Simulation summary

reaction N2H4* → 2 NH2* on Mo(321) precovered with 1.2 PhEt per nm², 1.67 nm² cell, PhEt: ethylbenzene by rev-vdW-DF2 (remark: this method missed its lab check on clean surfaces' barriers; any barrier to entering the layer is left out) -> apparent activation energy relative to the gas-phase reactant -1.56 eV
the reaction N2H4* → 2 NH2* on Ru(10-15) precovered with 1.8 (Cp) per nm², 1.69 nm² cell by optB88-vdW//rev-vdW-DF2 (remark: the same calculation in rev-vdW-DF2 missed its lab check on clean surfaces' barriers; any barrier to entering the layer is left out) -> apparent activation energy relative to the gas-phase reactant -1.47 eV
*NH3 → *NH2 + *H on CH2CHCH2*-precovered Ir(111), 1.9 CH2CHCH2* nm⁻², 1.03 nm² surface supercell by optB88-vdW//rev-vdW-DF2 (remark: the same calculation in rev-vdW-DF2 missed its lab check on clean surfaces' barriers; any barrier to entering the layer is left out) -> apparent activation energy relative to the gas-phase reactant 0.23 eV